1. monoclinic Cs<sub>4</sub>Sn<sub>2</sub>Br<sub>3</sub>ClI<sub>4</sub> (#12): DFT (r2SCAN) electron effective mass 0.21 m0
2. tetragonal VWGeSi<sub>3</sub> (#99), Sb<sub>Ge</sub> defect, 1 out of 4: DFT (PBEsol) DOS within ~0.4 eV of E<sub>F</sub> 0.308 states/eV per atom
3. monoclinic Ag<sub>2</sub>BrCl<sub>3</sub> (#6): rVV10 formation energy per atom -0.52 eV per atom
4. orthorhombic silver aluminum disulfide (#33), (0 1 0) surface, 11.8 Å thick: DFT (PBEsol) ionization potential 6.13 eV
5. monoclinic SrTiF<sub>5</sub> (#15), neutral Ti<sub>Sr</sub> defect, supercell size: 28 atoms: mBEEF total spin moment m<sub>s</sub> of the cell 6 Bohr magnetons, maximum spin magnetic moment on a single atom 1.612 Bohr magnetons
6. hexagonal MgPbSSe (#187), (11-20) surface, 7.9 Å thick: DFT (r2SCAN) computed minimum direct band gap 1.996 eV
7. wolframite-type magnesium molybdate, Bi<sub>Mo</sub> defect, 1 out of 4: DFT (PBEsol) total spin moment m<sub>s</sub> of the cell 1 Bohr magnetons, maximum spin magnetic moment on a single atom 0.208 Bohr magnetons
8. tetragonal Na<sub>3</sub>GaI<sub>4</sub> (#139), Si<sub>Ga</sub> defect, 1 out of 4: hybrid DFT (HSE06) (remark: doubtful) computed maximum gap around the Fermi energy 1.540 eV, total spin moment m<sub>s</sub> of the cell 1 Bohr magnetons, maximum spin magnetic moment on a single atom 0.536 Bohr magnetons
9. tetragonal Sc<sub>2</sub>HfIr<sub>9</sub> (#123), neutral N<sub>i</sub> defect, 24-atom supercell, referenced to the pure elements: DFT (r2SCAN) ΔE<sub>f</sub> 0.98 eV
10. CdGePAs (Cc), (010) surface, 4.1 Å film: hybrid DFT (HSE06) computed minimum direct band gap 1.706 eV
11. tetragonal Cu<sub>2</sub>SiTe<sub>4</sub> (#121), neutral V<sub>Si</sub> defect, 35-atom supercell, referenced to the pure elements: vdW-DF3-opt1 (remark: doubtful: it includes the strain energy of another functional's geometry) ΔE<sub>f</sub> 1.36 eV
12. monoclinic BaCuSbSe<sub>3</sub> (#11), (0 1 0) surface, 6.2 Å thick: hybrid DFT (HSE06) mean NN distance 2.592 Å, vertical distance between the film's topmost and bottommost nuclei 4.636 Å, shortest interatomic distance d<sub>min</sub> 2.351 Å
13. trigonal Nb<sub>3</sub>AlC<sub>2</sub>N<sub>2</sub> (#156), neutral V<sub>Nb</sub> defect (next to 4 C), 32-atom supercell, referenced to the pure elements: DFT (r2SCAN) ΔE<sub>f</sub> 3.42 eV
14. α-NaVO3 (C2/c), (001) surface, 11.1 Å film: DFT (PBEsol) CBM depth below vacuum 3.88 eV
15. tetragonal Ti<sub>2</sub>FePtSb<sub>2</sub> (#122), (1 1 0) surface, 4.3 Å thick: HISS computed E<sub>gap</sub> 1.11 eV
16. triclinic In<sub>2</sub>Al<sub>10</sub>P<sub>4</sub>Bi<sub>3</sub>As<sub>5</sub> (#1): M06-2X computed E<sub>gap</sub> 3.21 eV
17. monoclinic In<sub>2</sub>S<sub>2</sub>Se (#15), (0 0 1) surface, 8.9 Å thick: DFT (LDA) CBM depth below vacuum 4.96 eV
18. monoclinic AuHgS (#12), (0 0 1) surface, 6.5 Å thick: EV93 vacuum work function 4.24 eV
19. monoclinic Ga<sub>8</sub>TeSe<sub>3</sub>S<sub>4</sub> (#6), neutral V<sub>Se</sub> defect (site 1 of 3), supercell size: 32 atoms: r2SCAN+D3(BJ) mean outward NN displacement Δr around the defect -0.106 Å, largest displacement magnitude among host-lattice atoms 0.391 Å
20. CoNi3 (P-6m2), (11-20) surface, 3.7 Å film: DFT (PBEsol) DOS within ~0.2 eV of E<sub>F</sub> 1.703 states/eV per atom, near-E<sub>F</sub> spin polarization -80.07 %, maximum spin magnetic moment on a single atom 1.973 Bohr magnetons
21. monoclinic Ge<sub>3</sub>S<sub>2</sub>I<sub>2</sub> (#12), sheet, 1 ML: GAM CBM depth below vacuum 3.74 eV
22. Ga4AlInPAs5 (Cm): GFN1-xTB (tight binding) longitudinal wave velocity of the polycrystalline aggregate 4.524 km/s, v<sub>t</sub> (polycrystal) 2.402 km/s, θ<sub>D</sub> from elastic constants 278.8 K
23. Zn<sub>3</sub>In, (001) film, approx. thickness 8 Å, Cd instead of the outermost In: DFT (PBEsol) vacuum work function 4.31 eV
24. tetragonal Ta<sub>4</sub>WMo<sub>5</sub> (#123), (1 1 0) surface, 4.5 Å thick: r2SCAN+SOC DOS within ~0.2 eV of E<sub>F</sub> 1.196 states/eV per atom
25. monoclinic Sc<sub>4</sub>OsCl<sub>4</sub> (#15), (1 1 0) surface, 15.9 Å thick: DFT (r2SCAN) CBM depth below vacuum 2.66 eV
26. triclinic Sn<sub>8</sub>Si<sub>7</sub>C (#1): HSE12s DOS within ~0.4 eV of E<sub>F</sub> 0.092 states/eV per atom
27. tetragonal LuCuAs<sub>2</sub> (#129), (1 0 0) surface, 3.8 Å thick: MACE-MPA-0 (machine-learned potential) γ<sub>surf</sub> 0.85 J m⁻²
28. orthorhombic Hf<sub>6</sub>TiMoC<sub>6</sub>N<sub>2</sub> (#44): WC (remark: doubtful: it includes the strain energy of another functional's geometry) mixing enthalpy with respect to Amm2 Hf<sub>3</sub>MoC<sub>3</sub>N and Amm2 Hf<sub>3</sub>TiC<sub>3</sub>N -0.425 meV/atom
29. Ge4Si11C (Cm), neutral Si vacancy (site 2 of 11), 32-atom cell: GFN1-xTB (tight binding) DOS within ~0.4 eV of E<sub>F</sub> 0.229 states/eV per atom
30. tetragonal Na<sub>4</sub>UO<sub>5</sub> (#87), (0 0 1) surface, 9.2 Å thick: HISS+SOC (remark: doubtful: it includes the strain energy of another functional's geometry) γ<sub>surf</sub> 0.57 J m⁻²
31. iron metagermanate clinopyroxene, (0 0 1) surface, 10.0 Å thick: DFT (PBEsol) vacuum work function 5.05 eV
32. trigonal ZrMoS<sub>2</sub>Te<sub>2</sub> (#156), In<sub>Mo</sub> defect, 1 out of 4: r2SCAN+rVV10 DOS within ~0.4 eV of E<sub>F</sub> 0.493 states/eV per atom